crystal & case & functional & remark & solute segregation energy to the energetically preferred site from a substitutional site in bulk WSi₂ (negative if bound) [eV] \\
\hline
Al substituting for Si at the (112)[1-10] symmetric tilt grain boundary in C11b WSi2 & one solute atom per 0.82 nm² & RPBE & not checked against measurements & -0.07 \\